Simulation summary

Within DFT (r2SCAN), PbTi2SnO6 in No. 38 is found to have a theoretical density of 6.40 g/cm^3 and a crystal binding energy relative to isolated atoms of 5.76 eV atom⁻¹. Within DFT-PBEsol, Ta5Si3N in P63/mcm is found to have a theoretical density of 13.07 g/cm^3, an energy above the convex hull of competing phases of 18 meV atom⁻¹ and a total density of states (TDOS) at EF of 0.35 per eV per atom. Within hybrid DFT (HSE06), Cu16Cd7GeSi8S32 in No. 8 is found to have a theoretical density of 4.16 g/cm^3 and an energy above the convex hull of competing phases of 11 meV atom⁻¹. Within DFT (r2SCAN), ordered Ta0.25Nb0.75C in No. 65 is found to have a theoretical density of 9.39 g/cm^3, an energy above the convex hull of competing phases of 12 meV atom⁻¹, a crystal binding energy relative to isolated atoms of 7.85 eV atom⁻¹ and a total density of states (TDOS) at EF of 0.33 per eV per atom.